Calculated properties

HISS predicts that NbTa2B4 (Immm) has a volume per atom of 10 Å³/atom.
DFT-r2SCAN predicts that Ta4Mo3 (R-3m) has a volume per atom of 17 Å³/atom.
MACE-MPA-0 (machine-learned potential) predicts that Al5CoY (P4/mmm) (uniaxial [100] strain of +3%, laterally clamped) has a strain energy E_s of 9.387 meV per atom and a tension-positive uniaxial stress of 5.659 GPa.
DFT-PBEsol predicts that LaZnGa2 (R-3m) (on the lattice of LaAuGa2) has a theoretical VBM–CBM gap of 0.0 eV.